DFT results

We ran transition-state theory on rev-vdW-DF2//r2SCAN+rVV10 on the reaction Ge2H6(g) + H* → GeH3* + GeH4(g) (exchange with a surface group; the molecule's Ge atom gives one of its own H atoms to the leaving group, and takes the surface's) at a surface Ge atom next to Ge on Si(001) surface with a 2×1 surface unit cell and H termination (2.36 nm² simulation cell) (remark: not checked against measurements) and found that its log10 of the rate constant in s⁻¹ from the adsorbed state at 800 °C is 7.4.
When the etch step (*O)2SiF2 + HF(g) + HF(g) → (*O)SiF3 + *OH + HF(g) (HF breaking the Si-O back bond, with a second HF as the proton's relay) on fluorine-terminated (0001) surface of α-quartz SiO2 (9.7 F atoms per nm²) (lateral cell size: 1.44 nm²) is calculated with transition-state theory on HSE06-D3(BJ)//r2SCAN+rVV10 with a CCSD(T) cluster correction (remark: r2SCAN+rVV10 missed its lab check on barriers), the log10 of the rate constant in s⁻¹ for reaction from the adsorbed state at 25 °C is -9.4, the log10 of the rate constant in s⁻¹ for reaction from the adsorbed state at 250 °C is -1.1 and the log10 of the rate constant in s⁻¹ for reaction from the adsorbed state at 600 °C is 3.2.